First-principles data

## Pt$_{5}$Cu (P4/mmm, No. 123)
r2SCAN results
electronic DOS in a window of about ±0.2 eV centered on the Fermi energy: 1.393 states/eV per atom
modulus of rigidity (Hill average): 60.22 GPa
aggregate Young's modulus Y (VRH): 167.3 GPa
C$_{11}$: 374.3 GPa
C$_{12}$: 181.2 GPa
C$_{13}$: 216.2 GPa